Simulation summary

- CdAl4 in R-3m: r²SCAN average DOS within approximately ±0.2 eV of the Fermi level 0.400 states/eV per atom
- ordered In0.5Al0.5P0.5Sb0.5 in R3m, on the lattice of InGaPSb: PBE average DOS within approximately ±0.2 eV of the Fermi level 0.074 states/eV per atom